When a Ga atom (with a share of the trapped electrons; neighbours O at 1.87, 1.96 and 2.02 Å; nearest metal Ga at 2.63 Å; 1.26 Å from the defect) at an O vacancy (charge 0; the missing O was bonded to 2 Ga; nearest metals Ga at 1.3 Å, Ga at 1.6 Å, Ga at 3.0 Å, Ga at 3.5 Å and Ga at 3.7 Å) in amorphous Ga2O3 is calculated with LAK ΔSCF on r2SCAN geometries (remark: not checked against measurements; a learned potential made the glass; includes a lasting rearrangement of the glass), the Ga 2p chemical shift in binding energy, referenced to the average of all Ga sites in the defect-free film is 0.09 eV.
When SiH3N(C(CH3)(NCH3))(CH3)_ad → SiH2N(C(CH3)(NCH3))(CH3)_ad + H_ad on NiSi2(111) (Si termination) is calculated with optB88-vdW//rev-vdW-DF2 (remark: the same calculation in rev-vdW-DF2 missed its lab check; it probably has a faster way to split), the activation energy from the adsorbed reactant is 0.20 eV and the transition-state energy referenced to the vapor-phase reactant is -0.97 eV.
We ran r2SCAN meta-GGA on Si at the Cu(111)/α-quartz SiO2(0001) coincidence interface with O-terminated SiO2 (substituting on the most compressed Cu site, one solute atom per 0.66 nm², matched at 4:1 surface cells, rotated by 0°, SiO2 strained by 2.8% and 2.8%) (remark: not checked against measurements; an idealized interface, with no sites tried inside the SiO2) and found that its segregation energy from substitutional solution in bulk copper (negative when the solute is bound) is 0.06 eV.
We ran RPBE on a vacant silicon site in tantalum silicide TaSi2 (P6222) (remark: the same calculation in r2SCAN missed its lab check on diffusion in compounds) and found that its effective defect formation energy in the stoichiometric compound at 300 °C is 1.77 eV.
When the reaction HCl(g) → HCl(surface, split or whole) on initially bare Ge(100), with buckled dimers (p(2×2)), after adsorbing 0.8 HCl per nm² (1.28 nm² cell) is calculated with RPBE//r2SCAN+rVV10 (remark: r2SCAN+rVV10 missed its lab check on metals), the ΔE_r averaged over coverage from 0 to this value is -1.28 eV.
We ran r2SCAN+rVV10 on Pca21-phase HfO2 with silicon on 3.12% of its cation sites and charge-uncompensated vacancies on 3.12% of its O sites (stress-free, one quasi-random Hf31SiO62 cell) (remark: not checked against measurements) and found that its lattice constant a is 5.229 Å, its b is 4.997 Å and its c-axis lattice parameter is 5.005 Å.
When HfCl4 adsorbed on a full inhibitor layer of (dimethylamino)trimethylsilane (bound by SiMe3(NMe2) + H* → SiC3H9* + C2H7N; 3.4 per nm²), less one molecule per cell, on amorphous InGaZnO4 with 6.9×10¹⁴ OH/cm² (1.16 nm² cell, gas at 10 Pa) is calculated with transition-state theory on rev-vdW-DF2//r2SCAN+rVV10 (remark: not checked against measurements; it binds more strongly between the inhibitors; one patch of a glass that a learned potential made; the slab has a lower form; with estimated vibrations), the log₁₀ of the equilibrium fractional surface coverage of the undissociated molecule at 250 °C, reactions excluded is -9.3.
When the reaction CoCl2(NH3)(g) + e⁻ → CoCl2⁻(g) + NH3⁺(g) + e⁻ is calculated with r2SCAN-D4//ωB97X-D3(BJ) (remark: not checked against measurements), the thermochemical threshold E_th(0 K) is 8.51 eV.
When SnCl4 adsorbed on a bare TiN(100) slab (coverage 0.86 per nm², intact) is calculated with vdW-DF2 (remark: the same calculation in r2SCAN+rVV10 missed its lab check), the adsorbate binding energy E_b (more negative = stronger binding) is -5.21 eV.
When an Cu atom dissolved interstitially in amorphous Y2O3 (mean over cells' lowest sites) is calculated with DD-PBE0 on r2SCAN geometries (remark: not checked against measurements; a learned potential made the glass), the (2+/+) CTL above the VBM is 2.51 eV.
We ran r2SCAN meta-GGA on the Cl_O defect in a-In-Ga-Zn-O with a cation ratio of In:Ga:Zn = 4:1:1 (at an O site originally bonded to Ga at 2.07 Å, In at 2.18 Å, In at 2.19 Å, In at 2.20 Å) (remark: a learned potential made the glass; not checked against measurements; one site in one model) and found that its O vacancy filling energy relative to ½Cl2 (q = +2 empty, q = +1 filled, E_F at the CBM, negative if exothermic) is -0.47 eV.
When Si0.5Ge0.5(100)-2×1 with one H per dimer atom, post-replacement of 1.6 H/nm² with Br (1.23 nm² cell) is calculated with r2SCAN+rVV10 (remark: from a provisional projection; one random arrangement of the alloy), the ICOHP before modification, averaged over the intact back bonds to the Ge and Si neighbors of surface Si that goes on to bind 1 added Br is -5.31 eV and the mean ICOHP of the unbroken Si–Ge and Si–Si backbonds after surface modification (surface Si bound to 1 of the added Br atoms) is -5.29 eV.
When octafluorocyclobutane adsorbed on bare monoclinic ZrO2(-111) (coverage 0.75 per nm², intact) is calculated with r2SCAN+rVV10, the deformation energy of the surface is 0.02 eV, the adsorbate distortion energy is 0.03 eV, the interaction energy between the distorted adsorbate and distorted surface is -0.71 eV and the E_ads,nl (nonlocal dispersion part of the adsorption energy) is -0.37 eV.
We ran LC-ωPBE-D3(BJ)/SMD//B3LYP-D4 on the breaking of the Si–N bond by aqueous HF in a Si(OSiH3)(NH2)2-NHSiH3 cluster representing silicon oxynitride (3 further explicit waters, etchant at 1 mol/L, associative path) (remark: this method missed its lab check) and found that its Gibbs free energy of the fourth transition state (H transfer) relative to the separated reactants at 25 °C is -20.6 kJ mol⁻¹, its ΔG_IM4 relative to the sum of the isolated reactants (adduct, T = 25 °C) is -25.6 kJ mol⁻¹, its Gibbs energy at 25 °C of the fifth transition state, in which the silicon–nitrogen bond breaks, measured from the separate reactants is -14.9 kJ mol⁻¹ and its Gibbs free energy of the product complex relative to the separated reactants at 25 °C is -95.3 kJ mol⁻¹.
When the aqueous conversion of [Sn(H2O)6]⁴⁺ (octahedral, singlet) to [Sn(H2O)7]⁴⁺ (capped trigonal prismatic, singlet) (balanced by liquid water) is calculated with ωB97M-V/SMD//B3LYP-D4 with no outer waters (remark: not checked against measurements), the standard Gibbs free energy change at 25 °C is 7.9 kJ mol⁻¹.
When an In atom (neighbours O at 2.06, 2.09, 2.12, 2.15 and 2.17 Å; nearest metal In at 3.23 Å; 3.88 Å from the defect) at interstitial H (charge +1; as a hydroxyl; nearest metals Ga at 2.4 Å, In at 2.6 Å, In at 2.9 Å, In at 3.1 Å and In at 3.3 Å) in amorphous phase of In-Ga-Zn-O with 10:1:1 cation stoichiometry is calculated with LAK on r2SCAN geometries (remark: such values missed their lab check, which had only other elements; a learned potential made the glass; includes a lasting rearrangement of the glass), the ¹¹⁵In NMR quadrupolar coupling parameter C_Q is 193 MHz and the η (EFG) is 0.43.